Calculated properties

diamond cubic Si, indium–oxygen defect pair (In_Si–O_i), net spin 0 μB at charge +1 and 1 μB at charge 0 by HISS + one-dimensional multiphonon theory with HSE06 coupling (remark: such values missed their lab check badly, and real capture can be far faster) → direct multiphonon hole capture cross-section at 300 K, charge state 0 1.4e-14 cm²
[Co(C3H4N2)(H2O)5]³⁺(aq), octahedral, singlet, ligand bound by 1 ring N, protonated at ring N; ligand, in any protonation state: imidazole by ωB97M-V/SMD//B3LYP-D4 with no outer waters (remark: a species may have a lower form) → IAO charge on Co 1.49 e, intrinsic atomic orbital charge on the imidazole ligand 0.37 e, mean IAO partial charge on the H₂O ligands 0.23 e, q_IAO(most positive H) 0.459 e
amorphous In-Ga-Zn oxide (In:Ga:Zn = 1:3:2), Ga atom (neighbours O at 1.85, 1.87 and 1.87 Å; H at 1.61 Å; nearest metal Zn at 2.87 Å; 1.61 Å from the defect) at an O vacancy holding one H (charge +1; as H on metal; the missing O was bonded to 2 Ga and 2 Zn; nearest metals Zn at 1.7 Å, Ga at 1.9 Å, Ga at 2.3 Å, Zn at 2.4 Å and Ga at 3.4 Å) by LAK on r2SCAN geometries (remark: such values missed their lab check; a learned potential made the glass) → C_Q (e²qQ/h) of ⁷¹Ga 13.8 MHz, EFG tensor asymmetry 0.40
solid Ti(C4H12AsClN2)(NMe2)Cl3 (C4H12AsClN2 has SMILES CN(C)[As](Cl)N(C)C), molecular crystal, space group P21/c, 4 formula units per primitive cell by r2SCAN-D4//rev-vdW-DF2 (remark: the same calculation in rev-vdW-DF2 missed its lab check on differences between like compounds; melting and decomposition are ignored; this method overstates metal-organics' vapor pressures, on average over tenfold) → log10 of the vapor pressure in Pa at 25 °C -3.0, log10 of the vapor pressure in Pa at 125 °C 1.9, log10 of the vapor pressure in Pa at 175 °C 3.5, log10 of the vapor pressure in Pa at 225 °C 4.8, T_sub(P_vap = 1 Torr) 404 K
CH3Br(ads) → CH3(ads) + Br(ads) on C54-TiSi2(131) (Si/Ti termination, a < b < c) by rev-vdW-DF2 → transition-state C–Br bond length for the bond being broken 2.38 Å, TS imaginary mode frequency with a frozen slab (absolute value) 263 cm⁻¹, total net Bader charge of the adsorbed species in the TS geometry -0.42 e, zero-point vibrational energy correction to the forward reaction barrier -0.09 eV
CoAl(110) slab with one Ir atom substituted at the Co site 4.1 Å below its Al/Co-terminated surface by rev-vdW-DF2 → z(Ir) − z(top atoms of clean surface) -4.11 Å, off-centre displacement of the iridium atom 0.03 Å, Ir–Al NN distance 2.51 Å, Ir–Co NN distance 2.84 Å, Bader charge on Ir -3.04 e, largest atomic displacement in the host lattice 0.09 Å
WS2 [P63/mmc, no. 194], 2H polytype, in tension along [2-1-10], other stresses relaxed by r2SCAN+rVV10 → strain energy at 1% tensile strain 1.3 meV atom⁻¹, strain energy at 2.5% tensile strain 7.9 meV atom⁻¹, strain energy at 5% tensile strain 29.6 meV atom⁻¹, strain energy at 7.5% tensile strain 62.2 meV atom⁻¹, strain energy at 10% tensile strain 103.1 meV atom⁻¹, strain energy at 12.5% tensile strain 150.1 meV atom⁻¹
an Al vacancy near the interface of pseudomorphic Al0.25Ga0.75N on GaN(0001), 3.5 Å into the Al0.25Ga0.75N from interface 2, the N face, (000-1), of GaN against Al0.25Ga0.75N, at a site bonded to 4 N, Fermi level at the VBM of GaN, against fcc Al by HSE06 (remark: one site in one model; the defect moves or rebonds away from this site; a hybrid's energy for a metal is a doubtful reference; not checked against measurements) → formation energy for a defect charge of +4 7.21 eV, formation energy for a defect charge of +3 7.23 eV, formation energy for a defect charge of +2 8.09 eV
amorphous SrTiO3, reaction Sr-O + H2 → Sr-H + H-O of one molecule with one Sr-O bond, at one 2.48 Å bond picked as typical, with the attacked Sr bonded to 6 O, and the leaving O to 1 Ti and 3 Sr at angles of 99°, 110° and 149° to the bond by PBE0-D3(BJ) on r2SCAN+rVV10 geometries (remark: the same calculation in r2SCAN+rVV10 missed its lab check on reaction energies; a learned potential made the glass; other bonds change too; the search is unsure in glasses with a metal; reducing the cations instead may be far more favourable; the attacked bond doesn't fully break) → ΔE_r with respect to the isolated gas molecule and the empty glass host (exothermic if < 0) 0.82 eV
reactant complex of the gas-phase ligand exchange Hf(N(CH3)2)3Cp + SiH2Cl2 → Hf(N(CH3)2)2CpCl + SiH2ClN(CH3)2, singlet by PW6B95-D3(BJ)//ωB97X-D3(BJ) (remark: not checked against measurements) → enthalpy relative to the separated reactants at 298 K -39.6 kJ/mol
clean a-Al2O3 slab, C atom (in C2H5; bonded to 3 H and C) of reacted ZnEt2 (split into C2H5Zn (on O) and C2H5 (on Al)), coverage 0.90 per nm² by r2SCAN+rVV10 (remark: one small patch, and a learned potential made the glass; other products may be lower) → d_min(C–H) 1.09 Å, longest C–H bond length 1.10 Å, d(C–C) 1.54 Å, height relative to the topmost heavy atom of the surface before adsorption 1.7 Å
InGaZnO4 (R3m) with Y on 11.1% of the Zn sites (1.4×10²¹ cm⁻³), crystal with Ga and Zn in separate layers, periodic array of neutral dopants, at the undoped r2SCAN lattice, no spin-orbit coupling by HSE06 on r2SCAN geometries (remark: not checked against measurements) → Fermi energy measured from the bottom of the conduction band for rigid filling of the undoped host bands with as many electrons 1.329 eV, DOS(E_F) of the pristine host under equivalent rigid-band electron doping 2e+21 per eV per cm³
amorphous SiO2 with 4.1 OH/nm², band of the antisymmetric N-C stretch of CH2 bonded to C and N (mixed with the rock of CH3 bonded to C; rock of CH2 bonded to C and N; one mode per cell) at the reacting site after the step O-H* + SiMe3(NEt2) → O-SiMe2(NEt2)* + CH4, 1.5 nm² cell by r2SCAN+rVV10 (remark: one small patch, and a learned potential made the glass; the product may have lower forms) → average interatomic distance in the bonds that stretch 1.481 Å, Cartesian force constant of the bonded pair projected onto the bond axis 16.4 eV/Å², band composition (share of the assigned motion) 40 %
bare m-HfO2(001) surface, etch step *HfBr2 + HBr(g) → *HfBr2-Br + H (on 1 O), where Br is shared with Hf (HBr splitting its H-Br bond; once the site has reacted with 2 HBr), 1.06 nm² cell by rev-vdW-DF2//r2SCAN+rVV10 (remark: not checked against measurements; other bonds change too; the product isn't quite the equation's; the surface is metastable, as it has a lower form) → energy of reaction, separated reactants to product -1.18 eV
a-GeSe2, reaction Se-Se + H2 → Se-H + H-Se of one molecule with one Se-Se bond, at one 2.34 Å bond picked as typical, with the attacked Se bonded to 1 Se and 1 Ge, and the leaving Se to 1 Se and 1 Ge at an angle of 102° to the bond by r2SCAN+rVV10 (remark: barely checked against measurements; a learned potential made the glass; other bonds change too; probably about 0.2 eV too low, to judge by coupled cluster on molecules) → transition-state energy relative to the gas-phase molecule and pristine glass 1.94 eV, barrier to reaction from the molecule's energetically most favourable state beside the bond 1.83 eV
V_P near the Al2O3/InP(001) interface with In termination, 7.9 Å into the InP from interface 2, the lower cation-terminated (001) face of InP against Al2O3, at a site bonded to 4 In by r2SCAN (remark: one site in one model; one charge is only metastable; the same calculation in HSE06 missed its lab check) → thermodynamic charge transition level ε(+2/+1) referenced to the InP valence band maximum -0.10 eV